1. tetragonal BaAg2GeSi (I4mm, tetragonal): PET-OMat-S (machine-learned potential) formation enthalpy -0.30 eV/atom
2. tetragonal Mg4MnPd5 (P4/mmm, tetragonal): r²SCAN (remark: not the ground state) formation enthalpy -0.67 eV/atom
3. monoclinic Ge3Sn3S4Se2 (C2/m, monoclinic): HSE06 (remark: doubtful: it includes the strain energy of another functional's geometry) formation enthalpy -0.21 eV/atom
4. trigonal MgCd2HgTe4 (P3m1, trigonal), P3m1 chemical order, 30% hetero-pairs: LDA formation enthalpy -0.38 eV/atom
5. trigonal Ca3Al3Ge2NbO14 (P321, trigonal): HSE06 (remark: doubtful: it includes the strain energy of another functional's geometry) formation enthalpy -2.84 eV/atom
6. cubic Ba3InO (Pm-3m, cubic): r²SCAN formation enthalpy -1.42 eV/atom
7. monoclinic silver indium telluride (P2_1, monoclinic): PBEsol formation enthalpy -0.19 eV/atom [measured: AgInTe2 (I-42d): formation enthalpy -123 kJ/mol]
8. Nb3MoN2 (P3m1): PET-MAD-S 1.6 (machine-learned potential) formation enthalpy -0.73 eV/atom
9. tetragonal Mg4Au3In (P4/mmm, tetragonal): PET-OMat-S (machine-learned potential) formation enthalpy -0.48 eV/atom
10. tetragonal AuScTe2 (I-42d, tetragonal): vdW-DF3-opt1 formation enthalpy -0.52 eV/atom
11. ZrTiN2 (C2): BLYP (remark: doubtful: it includes the strain energy of another functional's geometry) formation enthalpy -1.62 eV/atom
12. rhombohedral CdSc2S4 (R-3m, rhombohedral): rSCAN (remark: doubtful: it includes the strain energy of another functional's geometry) formation enthalpy -1.71 eV/atom